Simulation summary

crystal; space group; functional; unit-cell edge length a [Å]
MgZn3O4; Pm-3m; DFT-PBEsol; 4.254